r2SCAN run on near-interfacial V_O center in the Al₂O₃ (amorphous)/β-Ga₂O₃(-201) stack, 3.7 Å into the amorphous Al2O3 from interface 1, at a site bonded to 3 Al, Fermi level at the VBM of β-Ga2O3, against O2 molecules (remark: one site in one model; a lower structure may be missing; not checked against measurements) finished: formation energy (q = +2) = 0.36 eV
r2SCAN run on Cl_O in amorphous In-Ga-Zn-O (In:Ga:Zn = 4:1:1), oxygen position formerly bound to four indium atoms at 2.12, 2.15, 2.17 and 2.20 Å, Fermi level at the bottom of the conduction band, relative to half a molecule each of Cl₂ and O₂ (remark: a learned potential made the glass; not checked against measurements; one site in one model; includes a lasting rearrangement of the glass) finished: defect formation energy, q = +1 = 1.20 eV
RPBE//rev-vdW-DF2 run on H adatom on Rh(211) precovered with 9.4 CO per nm², periodic surface cell of 1.07 square nanometres (remark: the same calculation in rev-vdW-DF2 missed its lab check on clean surfaces) finished: formation energy referenced to gas-phase H₂ = 0.03 eV, change in adsorption energy relative to the clean surface (positive = weaker binding) = 0.46 eV
HSE06 run on missing In atom near the Al₂O₃/InP(001) interface, In-terminated on the InP side, 0.2 Å into the InP from interface 1, the upper cation-terminated (001) face of InP against Al2O3, at a site bonded to 3 O + 2 P, Fermi level at the VBM of InP, against tetragonal In (remark: one site in one model; the defect moves or rebonds away from this site; includes a wider rearrangement of the stack; a hybrid's energy for a metal is a doubtful reference; not checked against measurements) finished: formation energy (q = +2) = 1.45 eV, formation energy (q = +1) = 1.47 eV
rev-vdW-DF2 run on CH₃CHOH adsorbed on Ru(0001) with a precoverage of 9.8 CO nm⁻², periodic surface cell of 1.02 square nanometres (remark: this method missed its lab check on clean surfaces; includes a transfer of charge that depends on the cell, and is probably overstated) finished: formation energy relative to CH₄(g), H₂O(g) and H₂(g) = 1.33 eV
r2SCAN run on interstitial N near the interface of HfO2/SiO2 on Si(001) (model 2), 0.3 Å into the amorphous SiO2 from interface 3, the second interface of SiO2 with HfO2, bonded to 1 Hf + 1 O + 1 Si at charge 0, bonded to 1 O + 2 Si at charge -1, Fermi level at the VBM of Si, against N2 molecules (remark: one site in one model; its depth differs with its charge; not checked against measurements) finished: formation energy (q = -1) = 2.83 eV
HISS run on an In vacancy near the interface of Al2O3 on In0.5Ga0.5As(110), 7.0 Å into the In0.5Ga0.5As from interface 2, the lower (110) face of In0.5Ga0.5As against Al2O3, at a site bonded to 4 As, Fermi level at the VBM of In0.5Ga0.5As, against tetragonal In (remark: one site in one model; the defect moves or rebonds away from this site; a hybrid's energy for a metal is a doubtful reference; not checked against measurements) finished: formation energy (q = +3) = 2.87 eV, formation energy (q = +2) = 3.35 eV, formation energy (q = +1) = 3.36 eV
HISS run on interstitial C near the interface of Al2O3 on 4H-SiC(0001), 0.5 Å into the amorphous Al2O3 from interface 2, the C face, (000-1), of 4H-SiC against Al2O3, bonded to 1 C + 3 Si at charge +2, bonded to 2 Al + 1 C + 1 Si at charge -4, Fermi level at the VBM of 4H-SiC, against graphite (remark: one site in one model; includes a wider rearrangement of the stack; its depth differs with its charge; not checked against measurements) finished: formation energy (q = +2) = -0.43 eV, formation energy (q = +1) = 0.96 eV
RPBE//rev-vdW-DF2 run on CH₂/Ir(100) (remark: the same calculation in rev-vdW-DF2 missed its lab check) finished: reaction energy of formation from gaseous CH₄ and gaseous H₂ = 0.78 eV
HISS run on single O₂ molecule in an interstitial position in amorphous 5:1 Ga-Zn oxide, adjacent to a void, where the charge 0 state is a triplet O₂ molecule with no metal bound to either O, Fermi energy at the conduction band edge, relative to gaseous O₂ (remark: a learned potential made the glass; not checked against measurements, and a related check on crystals missed; without dispersion; one site in one model) finished: defect formation energy, q = 0 = 1.05 eV, defect formation energy, q = -1 = -0.34 eV, defect formation energy, q = -2 = -1.65 eV
HSE06 run on a Si vacancy near the interface of SiO2 on Si(111), 0.7 Å into the Si from interface 2, at a site bonded to 1 O + 3 Si, Fermi level at the VBM of Si, against Si (remark: one site in one model; not checked against measurements) finished: formation energy (q = +1) = 3.54 eV, formation energy (q = -1) = 4.37 eV, formation energy (q = -2) = 5.71 eV
optB88-vdW//rev-vdW-DF2 run on cyclic CH₂CH₂CH₂CHCHCH adsorbed on the Si-terminated (10-11) surface of hexagonal MoSi₂ (remark: the same calculation in rev-vdW-DF2 missed its lab check) finished: reaction energy of formation from gaseous CH₄ and gaseous H₂ = 4.74 eV
r2SCAN run on Ga vacancy near the SiO₂/Al₀.₂₅Ga₀.₇₅N interface, polar faces, 0.8 Å into the Al0.25Ga0.75N from interface 1, the metal face, (0001), of Al0.25Ga0.75N against SiO2, at a site bonded to 3 N + 1 O, Fermi level at the VBM of Al0.25Ga0.75N, against α-Ga (remark: one site in one model; includes a wider rearrangement of the stack; not checked against measurements) finished: formation energy (q = +2) = 3.40 eV, formation energy (q = +1) = 4.78 eV, formation energy (q = 0) = 6.43 eV, formation energy (q = -2) = 9.40 eV
r2SCAN run on one Si atom replacing C in the vicinity of the SiO₂/4H-SiC(1-100) interface, 2.1 Å into the 4H-SiC from interface 2, at a site bonded to 4 Si, Fermi level at the VBM of 4H-SiC, against Si and graphite (remark: one site in one model; not checked against measurements) finished: formation energy (q = +1) = 4.39 eV, formation energy (q = 0) = 4.48 eV
HISS run on Zr on Si's site near the interface of Hf0.5Zr0.5O2/SiO2 on Si(001), 2.5 Å into the amorphous SiO2 from interface 4, the lower (001) face of Si against SiO2, at a site bonded to 4 O, Fermi level at the VBM of Si, against hcp Zr and Si (remark: one site in one model; a hybrid's energy for a metal is a doubtful reference; not checked against measurements) finished: formation energy (q = 0) = -1.23 eV
rev-vdW-DF2 run on AlH(acac) adsorbed on Al/Cu-terminated θ-CuAl2(101), acac: acetylacetonate (remark: this method missed its lab check) finished: formation energy referenced to solid Al and gas-phase CH₄, H₂O and H₂ = 2.64 eV